Compound  Case  Functional  Remark  Result
(111)-oriented polar orthorhombic HfO2 (space group Pca2_1) between short-circuited (0001)-oriented ruthenium electrodes  6 cation planes thick, hcp Ru strained to fit the film, abrupt single-domain model, polarization counted from cubic fluorite, with 1/2 N added for each outermost cation at its top interface  LDA on r²SCAN+rVV10 geometries  not checked against measurements  Δ[(φ_n,top + φ_n,bottom)/2] between polarization states (up − down) -0.04 eV; [E(P↑) − E(P↓)]/A -0.43 J/m^2
short-circuited capacitor of tetragonal P4mm PbZr0.5Ti0.5O3(001) with Ni-terminated NiAl(001) electrodes  16 cation planes thick, ending in (Zr,Ti)O2 below and PbO above, ordered alloy, CsCl-type NiAl strained to fit the film, abrupt single-domain model  PBEsol on r²SCAN+rVV10 geometries  not checked against measurements; carriers spilled into the film in r2SCAN+rVV10, so barriers and fields reflect a pinned band edge, not the interface  Δ[(φ_n,top + φ_n,bottom)/2] between polarization states (up − down) 0.25 eV
a shorted capacitor of polar (Pca21) Hf0.5Zr0.5O2 (001) between W(110) electrodes  8 cation planes thick, ordered alloy, bcc W strained to fit the film, single domain, polarization counted from cubic fluorite, with Ge in place of all the outermost cations at its top interface  PBEsol on r²SCAN+rVV10 geometries  not checked against measurements; an interface reacted  Δ[(φ_n,top + φ_n,bottom)/2] between polarization states (up − down) -0.86 eV; [E(P↑) − E(P↓)]/A -0.09 J/m^2